Mn₃Co₆Ga₂Si [P3̄m1, no. 164] was studied in DFT (PBEsol), where its average volume per atom equals 11.0 Å³ per atom.
Within DFT (r2SCAN), MgVAsO₆ [Cm, no. 8] is found to have a unit-cell edge length a of 9.529 angstrom, a b lattice parameter of 3.597 angstrom, a c-axis lattice parameter of 6.579 angstrom, a ρ of 3.729 g/cm^3, a mean nearest-neighbor separation of 1.733 angstrom and a ∠(a, c) of the conventional cell of 103.5 degrees.
alpha-GeTe (at p = 4.5 GPa) was studied in DFT (PBEsol), where its lowest q = 0 optical phonon frequency ν_opt (minus sign if imaginary) equals 66.45 1/cm.
Within hybrid DFT (HSE06), a sheet of AgCl is found to have an ionization energy of 7.80 eV.
Within GFN1-xTB (tight binding), AlB₃P₄ [P4̄3m, no. 215] is found to have a m_e* of 0.10 m₀.
Within DFT (r2SCAN), ordered W₀.₅Mo₀.₅O₃ [P4cc, no. 103] (remark: doubtful: it includes the strain energy of another functional's geometry) is found to have a ΔE_f of -2.18 eV atom⁻¹.
Ti₃PdSi₄ [Pm, no. 6] was studied in SCAN (remark: doubtful: it includes the strain energy of another functional's geometry), where its ΔE_f equals -0.57 eV atom⁻¹.
Mg₄Sb₂O [I4/mmm, no. 139] was studied in DFT (PBE), where its average volume per atom equals 20.0 Å³ per atom.